First-principles data

Compound	Symmetry	Case	Functional	Remark	Result
amorphous Ga-Zn-O with Ga:Zn = 5:1	-	O atom (neighbours Ga at 1.83 Å (which has 4 O), Ga at 1.90 Å (4 O), Zn at 1.95 Å (4 O)), defect-free, quenched sample 7, 1 eV broadening, energy scale calibrated to ZnO's measured peak	r2SCAN with half a core hole	such values missed their lab check; a learned potential made the glass	oxygen K-edge XAS onset (0.25 Mb cross-section threshold) 532.65 eV; centre of gravity of the oxygen K-edge X-ray absorption spectrum over 528–548 eV 539.24 eV; O K-edge NEXAFS peak energy (sole peak) 538.1 eV
dissociation of adsorbed cyclo[C(CH2)CHCHCHCH] into cyclo[C(CH)CHCHCHCH]* and H* on Rh(100)	-	-	rev-vdW-DF2	this method missed its lab check	activation barrier relative to the adsorbed reactant 0.84 eV; transition-state level on the energy profile, with the gas-phase reactant as zero -3.22 eV
MgO	Fm-3m	Li on Mg's site next to N on O's site, charge +1, spin 1/2, about C1 symmetry, nucleus: O with 5 Mg at 2.02 to 2.07 Å and 1 Li at 2.22 Å, 2.74 Å from the atom with the most spin	PBEsol on HSE06 geometries	this charge is never the stable one	¹⁷O A_iso -1.63 MHz; electron–nuclear dipolar coupling constant T for ¹⁷O (A∥ = A_iso + 2T) -4.55 MHz; oxygen-17 quadrupole coupling constant (QCC) 1.03 MHz; net unpaired spin inside the atomic Voronoi polyhedron 0.027 electrons
zinc-blende BN	-	substitutional cobalt on the boron site, neutral, 2 unpaired electrons	PBEsol (partly with r2SCAN force constants) + T-matrix and Boltzmann transport	the same calculation in r2SCAN missed its lab check; leaves out scattering by the defect's spin or reorientation; rough, as its electronic state depends on the k-points; the force constants are rough; sensitive to a small gap between the defect's levels	critical defect density nc for a 10% loss of lattice thermal conductivity (LTC) at room temperature 2.7e+18 cm^-3; critical defect density nc for a 50% loss of lattice thermal conductivity (LTC) at room temperature 4.6e+19 cm^-3
ZrSiO4	I41/amd	cobalt interstitial	HSE06 hybrid DFT	a lower state may be missing; this method missed its lab check	maximum stable charge state, q_max 3 e
gaseous GeCl3(OAc)	-	name: (acetato)trichlorogermane	G0W0@ωB97X-D3(BJ)//ωB97X-D3(BJ)	-	binding energy of occupied level 1 counted down from the HOMO, degenerate levels counted once 11.2 eV; binding energy of occupied level 2 counted down from the HOMO, degenerate levels counted once 12.2 eV; binding energy of occupied level 3 counted down from the HOMO, degenerate levels counted once 12.3 eV; binding energy of occupied level 4 counted down from the HOMO, degenerate levels counted once 12.4 eV; binding energy of occupied level 5 counted down from the HOMO, degenerate levels counted once 12.7 eV; binding energy of occupied level 6 counted down from the HOMO, degenerate levels counted once 12.8 eV
solid Ni(C9H21Si2)2 (C9H21Si2 has SMILES C[Si](C)(C)C=C[CH-][Si](C)(C)C)	-	molecular crystal, space group P-1	r2SCAN-D4//rev-vdW-DF2	the same calculation in rev-vdW-DF2 missed its lab check on differences between like compounds	static sublimation energy without vibrational contributions 109.0 kJ/mol; sublimation enthalpy ΔH_sub at 298 K 105.9 kJ/mol; D4 London dispersion contribution to the sublimation energy (no vibrations) 84.3 kJ/mol
Cl dopant at the O site of amorphous Ga-Zn-O with cation ratio Ga:Zn = 1:1	-	Fermi level at the conduction band minimum, against ½Cl2 and ½O2	HSE06 hybrid DFT	a learned potential made the glass; not checked against measurements; some of its traps are shallow in r2SCAN, and may ionise in a larger cell	standard deviation of the formation energy over sites, charge state -1 0.44 eV